[MACE-MPA-0 (machine-learned potential)] Nb5W in P2/m (remark: without LO-TO splitting): top optical phonon = 200 cm-1